DFT results

r²SCAN run on BN in #216, recoiling N atom, E_PKA = 29.7 eV, one run, T = 0 K, 184 atoms, CN = 4 (B), initial velocity ≈3° off [110] and 33° off the PKA→bonded neighbor vector, impact parameter b = 0.1 Å to N 2.5 Å ahead (remark: not checked against measurements) finished: stored energy of the relaxed damage = 14.58 eV